First-principles data

| Crystal | Space group | System | Theory | Remark | Result |
|---|---|---|---|---|---|
| *Ta(CH₃)₃Cl + *AlH₃Cl → *TaH(CH₃)₃Cl + *AlH₂Cl on Al-terminated Al₃Ta(110) | - | - | r²SCAN+rVV10//rev-vdW-DF2 | this method puts whole depositions too far uphill | reaction energy (each species adsorbed separately) -0.17 eV |
| gallium(III) arsenide (GaAs) | F-43m, no. 216 | biaxial tension, εxx = εyy, σzz = 0, z ⊥ (100) | DFT-r2SCAN | - | strain energy (at 0.8% biaxial strain) 1.1 meV/atom; strain energy (at 2% biaxial strain) 6.7 meV/atom; strain energy (at 4% biaxial strain) 25.6 meV/atom; strain energy (at 6% biaxial strain) 55.0 meV/atom; strain energy (at 8% biaxial strain) 93.2 meV/atom; strain energy (at 10% biaxial strain) 138.7 meV/atom |
| β-Si3N4 | P63/m | interstitial Fe, net spin 2 μB at charge -2 and 1 μB at charge -3 | DFT-r2SCAN | the same atoms are lower as another defect; may be a broken-symmetry spin state; such values missed their lab check | relaxation energy (charge -2, from the geometry of charge -3) 1.00 eV; Huang Rhys factor (charge -2, from the geometry of charge -3) 25; effective phonon energy (charge -2, along the -2/-3 configuration coordinate) 34 meV; relaxation energy (charge -3, from the geometry of charge -2) 0.90 eV; Huang Rhys factor (charge -3, from the geometry of charge -2) 20; effective phonon energy (charge -3, along the -2/-3 configuration coordinate) 37 meV |
| diamond cubic silicon | Fd-3m, no. 227 | (Cᵢ + Pt(Si)) complex, q = +1, S = 1/2, approximate Cs symmetry | DFT-HSE06 | - | net spin on all the C atoms 0.56 electrons; net spin on all the Pt atoms 0.00 electrons; net spin on all the Si atoms 0.43 electrons |
| CH₃OH* dissociation to CH₃O* and H* on the PhEt-covered Ru(0001) surface (1.3 PhEt/nm²) | - | 1.59 nm² cell, PhEt: ethylbenzene | rev-vdW-DF2 | this method missed its lab check on clean surfaces' barriers | activation barrier from the adsorbed reactant 0.54 eV; reverse activation barrier from the separately adsorbed products 1.18 eV |
| butanal adsorbed on α-cristobalite SiO2(101) with 4.9 single silanols per nm² | - | adsorbed as the whole molecule, 0.61 per square nanometre | r²SCAN+rVV10 | at best metastable, as a reacted form is lower in r2SCAN+rVV10 | net Bader charge on the adsorbate 0.05 e; vacuum level shift on adsorption -0.44 eV |
| hydroxylated monoclinic HfO₂(-111) with 2.3 terminal and 2.3 bridging OH/nm² | - | reaction O-Hf(NEt2)3* + H2O → O-Hf(NEt2)2(OH)* + HNEt2 (co-reactant's ligand exchange; following O-H* + Hf(NEt2)4 → O-Hf(NEt2)3* + HNEt2; the grafted Hf is bonded to two O of the surface), 1.31 nm² surface cell | ωB97M-V//r²SCAN+rVV10 | not checked against measurements | adsorption energy before reaction (negative if bound) -1.31 eV; reaction energy (from the separated reactants to the separated products) -1.08 eV; reaction energy (from the separated reactants to the adsorbed products, before desorption) -0.37 eV |
| rearranged bare (010)-oriented beta-Ga₂O₃ surface that has adsorbed 5.1 × 10¹⁴ HF molecules/cm² | - | 1.37 nm² surface cell | r²SCAN+rVV10 | a rebuilt layer, which a real surface needn't reach | number of broken back bonds in the cell 14 |
| ordered Hf₀.₅Zr₀.₅O₂ | Pc, no. 7 | Pt(Hf), total magnetization (μB): 0 for q = 0, 1 for q = -1 | HISS | this method missed its lab check | transition level above valence band (0/-1) 3.38 eV; transition level below conduction band (0/-1) 3.11 eV |
| copper dialuminide (CuAl₂) | I4/mcm, no. 140 | vacancy-assisted Ta migration, substitutional on the Al site, paired with V_Al | optB86b-vdW on r²SCAN geometries | not checked against measurements | solute-vacancy binding energy (positive if they attract) 0.62 eV |
| antipolar orthorhombic (Pbca) ZrO2 with Sm on 12.5% of the cation sites and compensating vacancies on 3.12% of the O sites | - | stress-free, one quasi-random Zr28Sm4O62 cell | r²SCAN+rVV10 | - | mean Bader charge of Sm 2.21 e; mean Bader charge of Zr 2.68 e; mean Bader charge of O -1.35 e |
| solid Al2(C12H18N2O2)(Me)4 (C12H18N2O2 has SMILES CC([O-])=CC(C)=NCCN=C(C)C=C(C)[O-]) | - | molecular crystal, space group P-1, 1 formula unit per primitive cell | PBE0-D4//rev-vdW-DF2 | the same calculation in rev-vdW-DF2 missed its lab check on differences between like compounds | static sublimation energy (no vibrations) 141.4 kJ/mol; sublimation enthalpy at 298 K 136.3 kJ/mol; D4 dispersion part of the static sublimation energy 150.9 kJ/mol |
| aqueous half-reaction [MoOF3(OH)2]²⁻ + H⁺ + e⁻ ⇌ [MoF3(OH)3]²⁻ | - | - | PBE0-D3(BJ)/SMD//B3LYP-D4 with no outer waters | the same calculation in ωB97M-V/SMD missed its lab check; the method's mean absolute error on like measurements is 0.38 V; a species may have a lower form | standard reduction potential vs SHE -0.40 V |
| clean (110) facet of Mo | - | reaction MoO2Cl2 → MoOCl2* + O* at a full inhibitor layer of butanoic acid (bound by nPrCOOH → C4H7O* + O* + ½ H2; 3.9 per nm²), 1.54 nm² supercell | rev-vdW-DF2//r²SCAN+rVV10 | not checked against measurements; the inhibitors move aside, over an unknown barrier | reaction energy (from the separated reactants to the adsorbed products) -1.91 eV |
| five-coordinate site of α-AlF₃(01-12) | - | reaction Al* + 3 F* + 3 Hacac(g) → Al vacancy + Al(acac)3(g) + 3 HF(g) at a top Al atom (originally bonded to 5 F), 1.92 nm² surface cell | RPBE//r²SCAN+rVV10 | r2SCAN+rVV10 missed its lab check on which materials etch | overall reaction energy per atom removed 3.03 eV |
| gaseous GeH2(NH3) | - | name: amminedihydridogermanium | ωB97M-V//ωB97X-D3(BJ) | - | Ge 4p share of the orbital emptied by vertical ionization 59 %; Ge 4s share of the orbital emptied by vertical ionization 22 %; H 1s share of the orbital emptied by vertical ionization 16 %; root-mean-square radius of the orbital emptied by vertical ionization 1.7 Å |